1. In atom occupying an Ti site in amorphous Ti₄₇N₃₃O₂₀, mean over sites: PBEsol on r²SCAN geometries (remark: not checked against measurements; a learned potential made the glass; only 2 sites gave a value; sites were chosen for an easy hop of the host's atom) dopant–vacancy pair binding energy, adjacent Ti vacancy, positive if attractive 0.25 eV, vacancy-mediated migration barrier into an adjacent Ti vacancy 0.30 eV, Q − Q_self for the vacancy hop, with Ti as the self-diffusing atom (barrier difference less binding) -1.04 eV
2. Be on Ti's site in amorphous TiB2, mean over sites: PBEsol on r²SCAN geometries (remark: not checked against measurements; a learned potential made the glass; some hops differ from the host atom's; sites were chosen for an easy hop of the host's atom) dopant–vacancy pair binding energy, adjacent Ti vacancy, positive if attractive 0.06 eV
3. Pt atom occupying an Ti site in amorphous Ti₃₈B₂₅N₃₇, mean over sites: RPBE on r²SCAN geometries (remark: not checked against measurements; a learned potential made the glass; some hops differ from the host atom's; sites were chosen for an easy hop of the host's atom) dopant–vacancy pair binding energy, adjacent Ti vacancy, positive if attractive -0.22 eV, Q − Q_self for the vacancy hop, with Ti as the self-diffusing atom (barrier difference less binding) 0.14 eV
4. Ga atom occupying an Ti site in amorphous Ti₃₈B₂₅N₃₇, mean over sites: PBEsol on r²SCAN geometries (remark: not checked against measurements; a learned potential made the glass; sites were chosen for an easy hop of the host's atom) dopant–vacancy pair binding energy, adjacent Ti vacancy, positive if attractive 0.02 eV
5. K on Ti's site in amorphous TiB2, mean over sites: RPBE on r²SCAN geometries (remark: not checked against measurements; a learned potential made the glass; some hops differ from the host atom's; sites were chosen for an easy hop of the host's atom) dopant–vacancy pair binding energy, adjacent Ti vacancy, positive if attractive 0.63 eV, Q − Q_self for the vacancy hop, with Ti as the self-diffusing atom (barrier difference less binding) -1.65 eV